Computed values

Within PBEsol at r²SCAN's lattice, a Ga-on-As antisite adjacent to an O-on-As substitution in cubic gallium arsenide (charge -1, Cs symmetry, local vibrational mode: the 2nd highest of 2 found about its light atoms) is found to have a harmonic wavenumber (64-site cell, one k-point) of 376 cm-1.
The band of the bend of OH bonded to two Zn (one mode per cell) at the reacting site after the step O-H* + TiCl4 → O-TiCl3* + HCl on amorphous InGaZnO4 with 6.9 OH per nm² (1.2 nm² cell) was studied in rev-vdW-DF2 (remark: such values missed their lab check in r2SCAN+rVV10; one small patch, and a learned potential made the glass; the product may have lower forms), where its harmonic wavenumber equals 787 cm-1.
Within r²SCAN, a N-on-P substitution adjacent to a Si-on-Ga substitution in zincblende gallium phosphide (charge -1, Cs symmetry, local vibrational mode: the 6th highest of 8, mostly of atoms other than the defect's Si and N, in a phonon gap) (remark: its lab check passed, but had no case like this) is found to have a harmonic wavenumber of 313 cm-1.
The band of the torsion of OH bonded to Hf (one mode per cell) at the reacting site before the step O-H* + HfCl4 → O-HfCl3* + HCl on amorphous HfO2 with 6.7 OH per nm² (1.2 nm² cell) was studied in PBEsol (remark: such values missed their lab check in r2SCAN+rVV10; one small patch, and a learned potential made the glass), where its harmonic wavenumber equals 706 cm-1.
Within PBEsol, the band of the symmetric C-H stretch of CH3 bonded to In (one mode per cell) at the reacting site after the step InMe3 → InMe2* + Me* on bare Mo(110) (1.1 nm² cell) (remark: such values missed their lab check in r2SCAN+rVV10; the product may have lower forms) is found to have a harmonic wavenumber of 2966 cm-1.
The band of the O-H stretch of weakly hydrogen-bonded OH bonded to Si (one mode per cell) at the reacting site before the step Y-O-H* + HfCl4 → Y-O-HfCl3* + HCl (earlier: YCp3 binds at O-H and loses Cp as CpH, then H2O replaces the grafted group's Cp with OH, releasing CpH (twice)) on α-cristobalite SiO₂(101) surface with 4.9 single silanol groups per nm² (A_cell = 1.6 nm²) was studied in r²SCAN+rVV10 (remark: such values missed their lab check in r2SCAN+rVV10; one OH had gained or lost an atom beforehand, which the equation doesn't show; noisy force constants), where its harmonic wavenumber equals 3684 cm-1 and its harmonic wavenumber with D in place of H equals 2683 cm-1.
A B-on-Ga substitution adjacent to a B-on-Ga substitution in hexagonal gallium nitride (charge +1, C1 symmetry, local vibrational mode: the 2nd highest of 13 found about its light atoms) was studied in RPBE at r²SCAN's lattice (remark: further local modes may be missing), where its harmonic wavenumber equals 946 cm-1.
A gain peak (mostly the umbrella of CH3 bonded to Si) in the infrared difference spectrum (after less before, reacting groups only, field normal to the surface, 20 cm-1 line width) of the step O-H* + SiMe3(NMe2) → O-SiMe3* + HNMe2 on Si₀.₅Ge₀.₅(100) dimer row with OH on Si and H on Ge in every dimer, alternating side to side (A_cell = 1.2 nm²) was studied in r²SCAN+rVV10 (remark: one random arrangement of the alloy; the product may have lower forms), where its harmonic wavenumber equals 1273 cm-1.
The band of the bend of SiH bonded to two Ge and Si (the higher in wavenumber of 2 such; one mode per cell) at the reacting site after the step SiH2* → SiH* + H* (bridging neighbouring atoms of two dimers in one row (Ge and Ge)) on otherwise adsorbate-free Si(001)(2×1) (A_cell = 2.4 nm²) was studied in r²SCAN+rVV10 (remark: the product may have lower forms), where its harmonic wavenumber equals 619 cm-1 and its harmonic wavenumber with D in place of H equals 460 cm-1.
Within PBEsol at r²SCAN's lattice, a Ga-on-Si substitution adjacent to a P-on-C substitution in 4H-silicon carbide (4H polytype, charge 0, Cs symmetry, local vibrational mode: the only one, in a phonon gap) (remark: its lab check passed, but had no case like this) is found to have a harmonic wavenumber of 627 cm-1.
Within r²SCAN, a Hf-on-Ge substitution adjacent to a P-on-Ge substitution in alpha-quartz germania (P3₁21, no. 152) (charge +1, C1 symmetry, local vibrational mode: the 8th highest of 9, in a phonon gap) (remark: its lab check passed, but had no case like this) is found to have a harmonic wavenumber of 400 cm-1.
The band of the wag of NH2 bonded to Hf and Si (mixed with the twist of NH2 bonded to Hf and Si; the highest in wavenumber of 4 such; one mode per cell) at the reacting site after the step N-H* + HfBr4 → N-HfBr3* + HBr on β-Si₃N₄(0001) with NH₂ and NH coverages of 6.0 and 6.0 nm⁻² (A_cell = 1.5 nm²) was studied in r²SCAN+rVV10 (remark: such values missed their lab check in r2SCAN+rVV10; the product may have lower forms), where its harmonic wavenumber equals 1076 cm-1.
Within RPBE at r²SCAN's lattice, an Al-on-Y substitution adjacent to a F-on-O substitution in cubic yttria (charge 0, C1 symmetry, local vibrational mode: the 2nd highest of 2, mostly of atoms other than the defect's Al and F) (remark: its lab check passed, but had no case like this; may lie within the host's longitudinal optical band) is found to have a harmonic wavenumber of 625 cm-1.
Within r²SCAN, a B-on-Al substitution adjacent to a Mg-on-Al substitution in wurtzite aluminum nitride (charge +1, Cs symmetry, local vibrational mode: the highest of 2, mainly a stretch of N-B) is found to have a harmonic wavenumber of 1050 cm-1, a harmonic wavenumber (¹⁰B in place of ¹¹B at the defect's B) of 1083 cm-1 and a harmonic wavenumber (¹⁵N in place of ¹⁴N at an N 1.48 Å from the defect's B) of 1040 cm-1.
A Ti-on-Ga substitution adjacent to H at an interstitial site in beta-gallium(III) oxide (C2/m, no. 12) (charge +1, at a 6-fold site of Ga, C1 symmetry, local vibrational mode: the highest of 2, mainly a stretch of O-H) was studied in RPBE at r²SCAN's lattice (remark: rough, as the stretch pulls hard on its neighbours), where its harmonic wavenumber equals 3141 cm-1.
N on O's site next to Zr on Al's site in alpha-Al2O3 (R-3c) (charge 0, C1 symmetry, local vibrational mode: the only one, mainly a stretch of Zr-N) was studied in r²SCAN (remark: its lab check passed, but had no case like this), where its harmonic wavenumber equals 976 cm-1 and its harmonic wavenumber (¹⁵N in place of ¹⁴N at the defect's N) equals 951 cm-1.